First-principles data

[r2SCAN+rVV10] amorphous silicon oxycarbide with 9% C and no H (modelled as Si42C10O64), reaction Si-O + CH3OH → Si-OCH3 + H-O of one molecule with one Si-O bond, at one 1.67 Å bond picked as typical, with the attacked Si bonded to 3 O and 1 C, and the leaving O to 2 Si at an angle of 131° to the bond (remark: not checked against measurements; the glass is a bond-switching model; other bonds change too): energy of the molecule beside the bond before it reacts (relative to the free gas and the empty glass) = -0.59 eV
[PBE0-D3(BJ) on r2SCAN+rVV10 geometries] a-SiOₓ (x = 1.5, Si44O66 model), reaction Si-Si + H2 → Si-H + H-Si of one molecule with one Si-Si bond, at one 2.36 Å bond picked for a low transition state and for a low product, with the attacked Si bonded to 2 O and 2 Si, and the leaving Si to 2 O and 2 Si at angles of 100°, 101° and 108° to the bond (remark: not checked against measurements; the glass is a bond-switching model): energy of the molecule beside the bond before it reacts (relative to the free gas and the empty glass) = 0.26 eV
[rev-vdW-DF2 on r2SCAN+rVV10 geometries] Al2SiO5 (amorphous), reaction Al-O + NH3 → Al-NH2 + H-O of one molecule with one Al-O bond, at one 1.8 Å bond picked as typical, with the attacked Al bonded to 4 O, and the leaving O to 3 Al at angles of 123° and 127° to the bond (remark: not checked against measurements; a learned potential made the glass; other bonds change too; the search is unsure in glasses with a metal): energy of the molecule beside the bond before it reacts (relative to the free gas and the empty glass) = 2.19 eV
[PBE0-D3(BJ) on r2SCAN+rVV10 geometries] TiO2 (amorphous), reaction Ti-O + CH3OH → Ti-OCH3 + H-O of one molecule with one Ti-O bond, at one 2.08 Å bond picked for a low transition state, with the attacked Ti bonded to 5 O, and the leaving O to 2 Ti at an angle of 143° to the bond (remark: not checked against measurements; a learned potential made the glass; the search is unsure in glasses with a metal): energy of the molecule beside the bond before it reacts (relative to the free gas and the empty glass) = -0.11 eV
[r2SCAN+rVV10] amorphous SiO2 of ordinary density, built by bond switching, reaction Si-O + H2 → Si-H + H-O of one molecule with one Si-O bond, at one 1.64 Å bond picked for a low transition state, with the attacked Si bonded to 4 O, and the leaving O to 2 Si at an angle of 129° to the bond (remark: not checked against measurements; the glass is a bond-switching model): energy of the molecule beside the bond before it reacts (relative to the free gas and the empty glass) = -0.12 eV
[r2SCAN+rVV10] Si52N56H16 supercell representing Si-rich amorphous SiN:H with 13 at% H, reaction Si-Si + HCl → Si-Cl + H-Si of one molecule with one Si-Si bond, at one 2.28 Å bond picked as typical, with the attacked Si bonded to 2 N and 2 Si, and the leaving Si to 2 N and 2 Si at angles of 86°, 102° and 119° to the bond (remark: not checked against measurements; the glass is a bond-switching model): energy of the molecule beside the bond before it reacts (relative to the free gas and the empty glass) = 0.23 eV
[PBE0-D3(BJ) on r2SCAN+rVV10 geometries] amorphous InGaZnO4, reaction Ga-O + H2O → Ga-OH + H-O of one molecule with one Ga-O bond, at one 1.91 Å bond picked for a low transition state, with the attacked Ga bonded to 5 O, and the leaving O to 2 Ga and 1 In at angles of 104° and 105° to the bond (remark: not checked against measurements; a learned potential made the glass; other bonds change too; the search is unsure in glasses with a metal): energy of the molecule beside the bond before it reacts (relative to the free gas and the empty glass) = -1.08 eV
[rev-vdW-DF2 on r2SCAN+rVV10 geometries] GeSe (amorphous), reaction Ge-Se + H2 → Ge-H + H-Se of one molecule with one Ge-Se bond, at one 2.48 Å bond picked for a low transition state, with the attacked Ge bonded to 2 Se and 2 Ge, and the leaving Se to 2 Ge at an angle of 86° to the bond (remark: not checked against measurements; a learned potential made the glass): energy of the molecule beside the bond before it reacts (relative to the free gas and the empty glass) = 0.03 eV
[rev-vdW-DF2 on r2SCAN+rVV10 geometries] amorphous Si2N2O, reaction Si-N + CH3OH → Si-OCH3 + H-N of one molecule with one Si-N bond, at one 1.74 Å bond picked for a low product, with the attacked Si bonded to 1 O and 3 N, and the leaving N to 3 Si at angles of 115° and 121° to the bond (remark: not checked against measurements; a learned potential made the glass; other bonds change too): energy of the molecule beside the bond before it reacts (relative to the free gas and the empty glass) = 0.04 eV
[r2SCAN on r2SCAN+rVV10 geometries] a-SiBCN containing 8 at.% H (Si28B24N54C8H10 cell), reaction B-C + HBr → B-Br + H-C of one molecule with one B-C bond, at one 1.57 Å bond picked as typical, with the attacked B bonded to 2 N and 1 C, and the leaving C to 2 B and 2 Si at angles of 108°, 113° and 114° to the bond (remark: not checked against measurements; the glass is a bond-switching model; this glass's gap and easiest reactions may be those of defects): energy of the molecule beside the bond before it reacts (relative to the free gas and the empty glass) = 2.62 eV
[r2SCAN on r2SCAN+rVV10 geometries] BPSG oxide with atomic ratios B/Si = 3/14 and P/Si = 2/14 (simulation cell Si28B6P4O75), reaction P-O + H2S → P-SH + H-O of one molecule with one P-O bond, at one 1.59 Å bond picked as typical, with the attacked P bonded to 4 O, and the leaving O to 1 P and 1 Si at an angle of 129° to the bond (remark: not checked against measurements; the glass is a bond-switching model): energy of the molecule beside the bond before it reacts (relative to the free gas and the empty glass) = 0.73 eV
[r2SCAN on r2SCAN+rVV10 geometries] HfAl2O5 (amorphous), reaction Al-O + H2 → Al-H + H-O of one molecule with one Al-O bond, at one 1.8 Å bond picked for a low transition state, with the attacked Al bonded to 4 O, and the leaving O to 3 Al at angles of 120° and 131° to the bond (remark: not checked against measurements; a learned potential made the glass; other bonds change too; the search is unsure in glasses with a metal; includes a lasting rearrangement of the glass): energy of the molecule beside the bond before it reacts (relative to the free gas and the empty glass) = 0.64 eV
[r2SCAN on r2SCAN+rVV10 geometries] MgSiO3 (amorphous), reaction Mg-O + NH3 → Mg-NH2 + H-O of one molecule with one Mg-O bond, at one 1.88 Å bond picked for a low product, with the attacked Mg bonded to 4 O, and the leaving O to 1 Si and 2 Mg at angles of 118° and 119° to the bond (remark: not checked against measurements; a learned potential made the glass; other bonds change too; the search is unsure in glasses with a metal): energy of the molecule beside the bond before it reacts (relative to the free gas and the empty glass) = -0.94 eV
[r2SCAN on r2SCAN+rVV10 geometries] amorphous As2Se3, reaction As-Se + NH3 → As-NH2 + H-Se of one molecule with one As-Se bond, at one 2.42 Å bond picked as typical, with the attacked As bonded to 3 Se, and the leaving Se to 2 As at an angle of 100° to the bond (remark: not checked against measurements; a learned potential made the glass): energy of the molecule beside the bond before it reacts (relative to the free gas and the empty glass) = 0.52 eV
[r2SCAN+rVV10] amorphous fluorinated silicon oxide (SiOF) with 7 at.% fluorine (simulation cell Si36F8O68), reaction Si-O + HBr → Si-Br + H-O of one molecule with one Si-O bond, at one 1.62 Å bond picked as typical, with the attacked Si bonded to 4 O, and the leaving O to 2 Si at an angle of 150° to the bond (remark: not checked against measurements; the glass is a bond-switching model): energy of the molecule beside the bond before it reacts (relative to the free gas and the empty glass) = -0.14 eV
[rev-vdW-DF2 on r2SCAN+rVV10 geometries] Hf2Si2O5N2 (amorphous), reaction Hf-O + H2 → Hf-H + H-O of one molecule with one Hf-O bond, at one 2.17 Å bond picked as typical, with the attacked Hf bonded to 6 O and 1 N, and the leaving O to 1 Si and 2 Hf at angles of 98° and 121° to the bond (remark: not checked against measurements; a learned potential made the glass; the search is unsure in glasses with a metal): energy of the molecule beside the bond before it reacts (relative to the free gas and the empty glass) = 0.34 eV
[r2SCAN on r2SCAN+rVV10 geometries] Si32C16O48H32 supercell representing OSG (SiCOH) with one CH2 bridge per three oxygen bridges, reaction Si-C + CH3OH → Si-OCH3 + H-C of one molecule with one Si-C bond, at one 1.88 Å bond picked as typical, with the attacked Si bonded to 2 O and 2 C, and the leaving C to 2 H and 2 Si at angles of 107°, 108° and 118° to the bond (remark: not checked against measurements; the glass is a bond-switching model): energy of the molecule beside the bond before it reacts (relative to the free gas and the empty glass) = -0.29 eV
[PBE0-D3(BJ) on r2SCAN+rVV10 geometries] Zr2Al2O7 (amorphous), reaction Al-O + H2 → Al-H + H-O of one molecule with one Al-O bond, at one 1.83 Å bond picked as typical, with the attacked Al bonded to 5 O, and the leaving O to 2 Al and 1 Zr at angles of 105° and 152° to the bond (remark: not checked against measurements; a learned potential made the glass; the search is unsure in glasses with a metal): energy of the molecule beside the bond before it reacts (relative to the free gas and the empty glass) = 0.52 eV
[r2SCAN+rVV10] organosilicate glass (SiCOH) with one methyl group to three Si (modelled as Si30C10O55H30), reaction Si-O + H2S → Si-SH + H-O of one molecule with one Si-O bond, at one 1.63 Å bond picked for a low product, with the attacked Si bonded to 3 O and 1 C, and the leaving O to 2 Si at an angle of 151° to the bond (remark: not checked against measurements; the glass is a bond-switching model): energy of the molecule beside the bond before it reacts (relative to the free gas and the empty glass) = 0.03 eV
[rev-vdW-DF2 on r2SCAN+rVV10 geometries] TeO2 (amorphous), reaction Te-O + H2O → Te-OH + H-O of one molecule with one Te-O bond, at one 1.86 Å bond picked as typical, with the attacked Te bonded to 4 O, and the leaving O to 2 Te at an angle of 156° to the bond (remark: not checked against measurements; a learned potential made the glass): energy of the molecule beside the bond before it reacts (relative to the free gas and the empty glass) = -0.32 eV
[rev-vdW-DF2 on r2SCAN+rVV10 geometries] ZnSnO3 (amorphous), reaction Zn-O + NH3 → Zn-NH2 + H-O of one molecule with one Zn-O bond, at one 1.91 Å bond picked as typical, with the attacked Zn bonded to 4 O, and the leaving O to 2 Zn and 1 Sn at angles of 103° and 117° to the bond (remark: not checked against measurements; a learned potential made the glass; other bonds change too; the search is unsure in glasses with a metal; includes a lasting rearrangement of the glass): energy of the molecule beside the bond before it reacts (relative to the free gas and the empty glass) = 1.99 eV
[r2SCAN+rVV10] a-SiOₓ (x = 1.75, Si40O70 model), reaction Si-O + HCl → Si-Cl + H-O of one molecule with one Si-O bond, at one 1.62 Å bond picked as typical, with the attacked Si bonded to 4 O, and the leaving O to 2 Si at an angle of 127° to the bond (remark: not checked against measurements; the glass is a bond-switching model): energy of the molecule beside the bond before it reacts (relative to the free gas and the empty glass) = -0.23 eV
[r2SCAN+rVV10] WO3 (amorphous), reaction W-O + H2S → W-SH + H-O of one molecule with one W-O bond, at one 1.94 Å bond picked for a low transition state, with the attacked W bonded to 5 O, and the leaving O to 2 W at an angle of 105° to the bond (remark: not checked against measurements; a learned potential made the glass; other bonds change too; its cells are open ones, with large voids; the search is unsure in glasses with a metal; counted from a lower form of the glass): energy of the molecule beside the bond before it reacts (relative to the free gas and the empty glass) = -0.93 eV
[PBE0-D3(BJ) on r2SCAN+rVV10 geometries] amorphous hydrogenated silicon carbide (a-SiC:H) containing 42 at.% hydrogen (Si40C44H60 model), reaction Si-C + CH3OH → Si-OCH3 + H-C of one molecule with one Si-C bond, at one 1.89 Å bond picked for a low product, with the attacked Si bonded to 4 C, and the leaving C to 1 H and 3 Si at angles of 84°, 113° and 116° to the bond (remark: not checked against measurements; the glass is a bond-switching model): energy of the molecule beside the bond before it reacts (relative to the free gas and the empty glass) = -0.03 eV
[PBE0-D3(BJ) on r2SCAN+rVV10 geometries] Nb2O5 (amorphous), reaction Nb-O + NH3 → Nb-NH2 + H-O of one molecule with one Nb-O bond, at one 1.84 Å bond picked for a low transition state, with the attacked Nb bonded to 5 O, and the leaving O to 2 Nb at an angle of 132° to the bond (remark: not checked against measurements; a learned potential made the glass; other bonds change too; the search is unsure in glasses with a metal): energy of the molecule beside the bond before it reacts (relative to the free gas and the empty glass) = -1.45 eV
[rev-vdW-DF2 on r2SCAN+rVV10 geometries] porous organosilicate glass (SiCOH) with two methyl groups to three Si (modelled as Si27C18O45H54), reaction Si-O + CH3OH → Si-OCH3 + H-O of one molecule with one Si-O bond, at one 1.63 Å bond picked for a low product, with the attacked Si bonded to 3 O and 1 C, and the leaving O to 2 Si at an angle of 138° to the bond (remark: not checked against measurements; the glass is a bond-switching model): energy of the molecule beside the bond before it reacts (relative to the free gas and the empty glass) = -0.38 eV
[r2SCAN+rVV10] a-SiOCN containing 11 at.% H (Si40O40N18C10H14 cell), reaction Si-O + CH3OH → Si-OCH3 + H-O of one molecule with one Si-O bond, at one 1.64 Å bond picked as typical, with the attacked Si bonded to 2 O and 2 C, and the leaving O to 2 Si at an angle of 120° to the bond (remark: not checked against measurements; the glass is a bond-switching model): energy of the molecule beside the bond before it reacts (relative to the free gas and the empty glass) = -0.78 eV
[rev-vdW-DF2 on r2SCAN+rVV10 geometries] GeSe2 (amorphous), reaction Se-Se + CH3OH → Se-OCH3 + H-Se of one molecule with one Se-Se bond, at one 2.34 Å bond picked as typical, with the attacked Se bonded to 1 Se and 1 Ge, and the leaving Se to 1 Se and 1 Ge at an angle of 98° to the bond (remark: not checked against measurements; a learned potential made the glass; counted from a lower form of the glass): energy of the molecule beside the bond before it reacts (relative to the free gas and the empty glass) = -0.52 eV
[PBE0-D3(BJ) on r2SCAN+rVV10 geometries] amorphous SnO2, reaction Sn-O + H2 → Sn-H + H-O of one molecule with one Sn-O bond, at one 2.03 Å bond picked as typical, with the attacked Sn bonded to 6 O, and the leaving O to 3 Sn at angles of 107° and 127° to the bond (remark: not checked against measurements; a learned potential made the glass; the search is unsure in glasses with a metal): energy of the molecule beside the bond before it reacts (relative to the free gas and the empty glass) = 0.27 eV
[rev-vdW-DF2 on r2SCAN+rVV10 geometries] Si32P4O74 supercell representing PSG with Si/P = 8, reaction P=O + HCl → P(Cl)-OH of one molecule with one P=O bond, at one 1.45 Å bond picked as typical, with the attacked P bonded to O at 1.45, O at 1.57, O at 1.58 and O at 1.58 Å, and the double bond's O to 1 P (remark: not checked against measurements; the glass is a bond-switching model): energy of the molecule beside the bond before it reacts (relative to the free gas and the empty glass) = -0.13 eV